ZnPbNP(11-20) surface in P3m1, film thickness 7.5 Å by rVV10 (remark: doubtful: it includes the strain energy of another functional's geometry) → specific surface energy 0.71 J/m²
Sn2PbSi2Ge5 in C2 by DFT-PBEsol → cell volume per atom 25.8 A^3/atom